Formula	Symmetry	Case	Functional	Remark	Isotropic ²⁹Si hyperfine parameter A_iso [MHz]	²⁹Si dipolar hyperfine coupling T (A∥ = a_iso + 2T) [MHz]
diamond cubic Si	Fd-3m	interstitial Sc, charge +2, spin 1/2, about C3v symmetry, nucleus: Si with 4 Si at 2.35 to 2.36 Å, 4.55 Å from the atom with the most spin, mean of 3 alike	DD-PBE0 on HSE06 geometries	rough, as it's sensitive to the k-mesh; the isotropic part lacks core polarization	-11.0	-0.28